DFT results

r2SCAN+rVV10 run on β-Si3N4(0001) with 6.0 NH2 and 6.0 NH per nm², band of the antisymmetric N-H stretch of hydrogen-bonded NH2 bonded to Si (one mode per cell) at the reacting site after the step N-H* + Si(nPr)(OMe)3 → N-Si(nPr)(OMe)2* + MeOH, 1.5 nm² cell (remark: such values missed their lab check in r2SCAN+rVV10; the product may have lower forms; rough for a hydrogen-bonded group) finished: anharmonic wavenumber (Morse estimate) = 3424 cm-1
r2SCAN+rVV10 run on OH-terminated α-cristobalite SiO₂(101) with 4.9 single Si-OH groups per nm², band of the O-H stretch of hydrogen-bonded OH bonded to Si (mixed with the O-H stretch of weakly hydrogen-bonded OH bonded to Hf and Si; the higher in wavenumber of 2 such; one mode per cell) at the reacting site after the step O-HfCl3* + glycol → O-HfCl2(OCH2CH2OH)* + HCl (earlier: HfCl4 binds at O-H and loses Cl as HCl), 1.6 nm² cell (remark: such values missed their lab check in r2SCAN+rVV10; the product may have lower forms; rough for a hydrogen-bonded group) finished: anharmonic wavenumber (Morse estimate) = 3449 cm-1